DFT results

Task: estimate the PET-MAD-S 1.6 (machine-learned potential) result for CsCl-type AuLi (Pm-3m).
Answer: cell volume per atom 15.0 Å3/atom

Q: What does DFT (PBE) give for ZrWSi (P3m1)?
A: The cell volume per atom is 18.3 Å3/atom.

Task: estimate the r2SCAN meta-GGA result for TaCd3 (Pm-3m) (-1% biaxial strain in the (001) plane).
Answer: cell volume per atom 19.2 Å3/atom

Q: What does bond-order (force field) give for Cd2ZnTe3 (Imm2)?
A: The cell volume per atom is 31.7 Å3/atom.